Q: What does RPBE on r2SCAN geometries give for Cu-site Zn in amorphous Cu₅₀Ta₅₀ (mean over sites) (remark: the same calculation in r2SCAN missed its lab check; a learned potential made the glass; only 2 sites gave a value; sites were chosen for an easy hop of the host's atom)?
A: The ΔEa vs Cu self-diffusion, vacancy hop (barrier difference − binding) is -0.20 eV.